LiSrGaN<sub>2</sub> (No. 12)
functional: r²SCAN
electron density of states mass: 0.26 m_e
effective density of conduction states at 300 K: 3.4e+18 per cm³
distance to the next conduction band: 1.04 eV
hole mass: 2.0 m_e
hole density of states mass: 3.0 m_e
effective density of valence states at 300 K: 1.3e+20 per cm³

SrPuIrO<sub>6</sub> (No. 163)
functional: r²SCAN
electron density of states mass: 5.1 m_e
effective density of conduction states at 300 K: 2.9e+20 per cm³
distance to the next conduction band of its spin: 0.00 eV
hole mass: 4.4 m_e
hole density of states mass: 5.5 m_e
effective density of valence states at 300 K: 3.3e+20 per cm³

AgMgVCl<sub>6</sub> (No. 163)
functional: r2SCAN+U
electron density of states mass: 8.9 m_e
effective density of conduction states at 300 K: 6.6e+20 per cm³
distance to the next conduction band of its spin: 0.00 eV
hole mass: 5.9 m_e
hole density of states mass: 7.8 m_e
effective density of valence states at 300 K: 5.5e+20 per cm³

stannite-type Ag<sub>2</sub>ZnSnS<sub>4</sub>
functional: r²SCAN
electron density of states mass: 0.16 m_e
effective density of conduction states at 300 K: 1.5e+18 per cm³
distance to the next conduction band: 2.12 eV
hole mass: 0.91 m_e
hole density of states mass: 1.9 m_e
effective density of valence states at 300 K: 6.3e+19 per cm³

Bi<sub>2</sub>CoAlO<sub>6</sub> (No. 146)
functional: r2SCAN+U
electron density of states mass: 2.1 m_e
effective density of conduction states at 300 K: 7.8e+19 per cm³
distance to the next conduction band: 0.75 eV
hole mass: 1.8 m_e
hole density of states mass: 2.5 m_e
effective density of valence states at 300 K: 9.9e+19 per cm³

MgPdF<sub>6</sub> (No. 163)
functional: r²SCAN
electron density of states mass: 11 m_e
effective density of conduction states at 300 K: 8.7e+20 per cm³
distance to the next conduction band: 0.00 eV
hole mass: 4.9 m_e
hole density of states mass: 13 m_e
effective density of valence states at 300 K: 1.2e+21 per cm³

RbAuS<sub>3</sub> (No. 15)
functional: r2SCAN+rVV10
electron density of states mass: 0.78 m_e
effective density of conduction states at 300 K: 1.7e+19 per cm³
distance to the next conduction band: 0.44 eV
hole mass: 1.8 m_e
hole density of states mass: 3.9 m_e
effective density of valence states at 300 K: 1.9e+20 per cm³

Li2PdO3 (C2/m)
functional: r²SCAN
electron density of states mass: 2.3 m_e
effective density of conduction states at 300 K: 8.7e+19 per cm³
distance to the next conduction band: 0.19 eV
hole mass: 2.9 m_e
hole density of states mass: 4.1 m_e
effective density of valence states at 300 K: 2.1e+20 per cm³

Hg<sub>2</sub>GeSe<sub>4</sub> (No. 82)
functional: r2SCAN+rVV10
electron density of states mass: 0.096 m_e
effective density of conduction states at 300 K: 7.5e+17 per cm³
distance to the next conduction band: 1.51 eV
hole mass: 0.68 m_e
hole density of states mass: 1.6 m_e
effective density of valence states at 300 K: 5.1e+19 per cm³

NaLiGaBr<sub>3</sub> (No. 11)
functional: r2SCAN+rVV10
electron density of states mass: 0.92 m_e
effective density of conduction states at 300 K: 2.2e+19 per cm³
distance to the next conduction band: 0.49 eV
hole mass: 2.4 m_e
hole density of states mass: 3.8 m_e
effective density of valence states at 300 K: 1.8e+20 per cm³

FrClO4 (P42/nmc)
functional: r²SCAN
electron density of states mass: 0.51 m_e
effective density of conduction states at 300 K: 9.1e+18 per cm³
distance to the next conduction band: 1.45 eV
hole mass: 12 m_e
hole density of states mass: 23 m_e
effective density of valence states at 300 K: 2.8e+21 per cm³

CoSnO3 (R-3)
functional: r2SCAN+U
electron density of states mass: 0.29 m_e
effective density of conduction states at 300 K: 3.8e+18 per cm³
distance to the next conduction band of its spin: 1.43 eV
hole mass: 19 m_e
hole density of states mass: 20 m_e
effective density of valence states at 300 K: 2.2e+21 per cm³

MgNbOsAl (F-43m)
functional: r²SCAN
electron density of states mass: 0.68 m_e
effective density of conduction states at 300 K: 1.4e+19 per cm³
distance to the next conduction band: 1.31 eV
hole mass: 0.53 m_e
hole density of states mass: 2.5 m_e
effective density of valence states at 300 K: 9.8e+19 per cm³

K<sub>2</sub>CN<sub>4</sub>O<sub>5</sub> (No. 14)
functional: r²SCAN
electron density of states mass: 5.3 m_e
effective density of conduction states at 300 K: 3.1e+20 per cm³
distance to the next conduction band: 0.00 eV
hole mass: 43 m_e
hole density of states mass: 20 m_e
effective density of valence states at 300 K: 2.2e+21 per cm³

TlAsTe2 (R3m)
functional: r2SCAN+rVV10
electron density of states mass: 0.69 m_e
effective density of conduction states at 300 K: 1.4e+19 per cm³
distance to the next conduction band: 2.50 eV
hole mass: 0.47 m_e
hole density of states mass: 0.69 m_e
effective density of valence states at 300 K: 1.4e+19 per cm³

RbSn (No. 142)
functional: r²SCAN
electron density of states mass: 1.5 m_e
effective density of conduction states at 300 K: 4.5e+19 per cm³
distance to the next conduction band: 0.00 eV
hole mass: 0.78 m_e
hole density of states mass: 0.65 m_e
effective density of valence states at 300 K: 1.3e+19 per cm³